[r2SCAN+U] monoclinic Sr3TiMo2O9 (C2, #5): Ti 3d PDOS per atom integrated over occupied states = 2.0, mean energy of the filled titanium 3d states measured from the valence band edge = -4.93 eV, Mo 4d PDOS per atom integrated over occupied states = 3.8, mean energy of the filled molybdenum 4d states measured from the valence band edge = -4.40 eV, O 2p PDOS per atom integrated over occupied states = 5.1, mean energy of the filled oxygen 2p states measured from the valence band edge = -4.16 eV
[r²SCAN] tetragonal Pt7GaGe2Bi2 (I4/mmm, #139): Ge 4s PDOS per atom integrated over occupied states = 1.5, normalized first moment of the occupied Ge 4s projected density of states about EF = -8.61 eV, Ge 4p PDOS per atom integrated over occupied states = 2.6, normalized first moment of the occupied Ge 4p projected density of states about EF = -3.41 eV, Bi 6s PDOS per atom integrated over occupied states = 1.8, normalized first moment of the occupied Bi 6s projected density of states about EF = -11.07 eV
[r²SCAN] tetragonal La2NiIr4As3 (P-4m2, #115): Ir 5d PDOS per atom integrated over occupied states = 7.9, normalized first moment of the occupied Ir 5d projected density of states about EF = -3.26 eV, As 4s PDOS per atom integrated over occupied states = 1.5, normalized first moment of the occupied As 4s projected density of states about EF = -12.45 eV, As 4p PDOS per atom integrated over occupied states = 3.5, normalized first moment of the occupied As 4p projected density of states about EF = -5.02 eV
[r2SCAN+U] rhombohedral FeTa3(PO4)6 (R3, #146): O 2p PDOS per atom integrated over occupied states = 5.0, mean energy of the filled oxygen 2p states measured from the valence band edge = -2.98 eV
[r²SCAN] hexagonal CaPdTe (P63mc, #186): Pd 4d PDOS per atom integrated over occupied states = 9.6, normalized first moment of the occupied Pd 4d projected density of states about EF = -3.48 eV, Te 5s PDOS per atom integrated over occupied states = 1.8, normalized first moment of the occupied Te 5s projected density of states about EF = -12.95 eV, Te 5p PDOS per atom integrated over occupied states = 4.9, normalized first moment of the occupied Te 5p projected density of states about EF = -4.50 eV
[r²SCAN] orthorhombic RbLu2CuSe3S (Cmcm, #63): Rb 4p PDOS per atom integrated over occupied states = 6.0, mean energy of the filled rubidium 4p states measured from the valence band edge = -10.76 eV, Lu 5d PDOS per atom integrated over occupied states = 1.9, Lu 4f PDOS per atom integrated over occupied states = 14, mean energy of the filled lutetium 4f states measured from the valence band edge = -5.07 eV, Cu 3d PDOS per atom integrated over occupied states = 9.7
[r²SCAN] tetragonal TiRuPdAl (P4mm, #99): Al 3p PDOS per atom integrated over occupied states = 2.2, normalized first moment of the occupied Al 3p projected density of states about EF = -4.18 eV
[r2SCAN+U] orthorhombic Ag2CuF4 (Cmmm, #65): Ag 4d PDOS per atom integrated over occupied states = 9.9, mean energy of the filled silver 4d states measured from the valence band edge = -1.84 eV, Cu 3d PDOS per atom integrated over occupied states = 9.1, mean energy of the filled copper 3d states measured from the valence band edge = -5.25 eV, F 2p PDOS per atom integrated over occupied states = 5.7, mean energy of the filled fluorine 2p states measured from the valence band edge = -4.71 eV
[r2SCAN+rVV10] C7H14ClNO2 (P21/m): C 2p PDOS per atom integrated over occupied states = 2.8, mean energy of the filled carbon 2p states measured from the valence band edge = -3.87 eV, H 1s PDOS per atom integrated over occupied states = 0.6, mean energy of the filled hydrogen 1s states measured from the valence band edge = -4.54 eV, O 2p PDOS per atom integrated over occupied states = 4.7, mean energy of the filled oxygen 2p states measured from the valence band edge = -3.40 eV
[r2SCAN+rVV10] triclinic Na2AgCdBr6 (P1, #1): Ag 4d PDOS per atom integrated over occupied states = 9.6, mean energy of the filled silver 4d states measured from the valence band edge = -3.23 eV, Cd 4d PDOS per atom integrated over occupied states = 10, mean energy of the filled cadmium 4d states measured from the valence band edge = -7.52 eV, Br 4p PDOS per atom integrated over occupied states = 5.6, mean energy of the filled bromine 4p states measured from the valence band edge = -1.68 eV
[r²SCAN] rhombohedral YRuRh2Ga4 (R-3m, #166): Y 4d PDOS per atom integrated over occupied states = 2.0, normalized first moment of the occupied Y 4d projected density of states about EF = -2.14 eV, Ru 4d PDOS per atom integrated over occupied states = 7.6, normalized first moment of the occupied Ru 4d projected density of states about EF = -2.34 eV, Rh 4d PDOS per atom integrated over occupied states = 8.4, normalized first moment of the occupied Rh 4d projected density of states about EF = -2.62 eV
[r2SCAN+rVV10] triclinic C14H8N2O9Ru3 (P-1, #2): C 2p PDOS per atom integrated over occupied states = 2.4, mean energy of the filled carbon 2p states measured from the valence band edge = -5.88 eV, O 2p PDOS per atom integrated over occupied states = 4.4, mean energy of the filled oxygen 2p states measured from the valence band edge = -6.52 eV